First-principles data

Compound  Symmetry  Method  Result  measured
tetragonal Th₂NiC₂  I4/mmm, No. 139  DFT (r2SCAN)  calculated band gap 0.00 eV  -
tetragonal Tl₂Cd₃Se₄  P4₂/mcm, No. 132  r2SCAN+rVV10  density 6.93 g/cm³; cohesive energy 2.71 eV/atom  -
orthorhombic As₂S  I2₁2₁2₁, No. 24  DFT (r2SCAN)  energy of formation 0.01 eV/atom  -
La3Ir2Au  R-3c  DFT (r2SCAN)  energy of formation -0.83 eV/atom  -
KPdF3  Pnma  DFT (r2SCAN)  energy of formation -2.07 eV/atom  -
LiTi2O4  C2/m  r2SCAN+U  density 3.66 g/cm³; energy above competing phases 38 meV/atom  -
monoclinic OsO(PO₄)  C2/c, No. 15  DFT (r2SCAN)  largest atomic moment 0.99 μB; magnetisation 0.00 T; lead of parallel spins over the best other order -210 meV per magnetic atom  -
scheelite-type SrMoO4  I41/a  r2SCAN+rVV10  density 4.77 g/cm³; energy above competing phases -247 meV/atom; cohesive energy 6.03 eV/atom  density = 4.662 g/cm³ (scheelite)
monoclinic CeOs₃IrB₄  P2, No. 3  DFT (PBE)  density 13.58 g/cm³; energy above competing phases 9 meV/atom; cohesive energy 7.33 eV/atom; states at Fermi level 0.61 per eV per atom  -
rhombohedral Ce₃Th₂O₁₀  R-3m, No. 166  DFT (r2SCAN)  energy of formation -3.90 eV/atom  -
MnCo4Cd  F-43m  DFT (r2SCAN)  density 8.61 g/cm³; cohesive energy 3.80 eV/atom; states at Fermi level 0.70 per eV per atom  -
tetragonal RbLi₂SbS₄  I-42m, No. 121  hybrid DFT (HSE06)  calculated least direct gap 3.34 eV  -